Task: estimate the HSE06 hybrid DFT result for an Si atom on the Ga site of a Ga dangling bond backed by three N, near the interface of SiO₂ on the polar faces of Al₀.₂₅Ga₀.₇₅N (0.5 Å from interface 1 on the Al₀.₂₅Ga₀.₇₅N side, metal-face Al₀.₂₅Ga₀.₇₅N(0001) in contact with SiO₂) (remark: one site in one model; this method missed its lab check).
Answer: A_iso(69Ga) of the atom with the highest spin population, q = -1 4548.9 MHz